Calculated properties

Compound, System, Functional, Remark, Average Born effective charge of O along the a axis [e], bb component of the Born effective charge tensor averaged over O sites [e], Average dynamical effective charge of oxygen in the c direction [e]
"(La, Li) co-doped BaTiO3 perovskite (1 La and 1 Li on Ba sites per 8 f.u.)", "zero-stress geometry in P4mm, lowest-energy atomic arrangement found, axes chosen so that a_pc ≤ b_pc ≤ c_pc", PBEsol on r2SCAN+rVV10 geometries, not checked against measurements, -3.22, -3.22, -2.77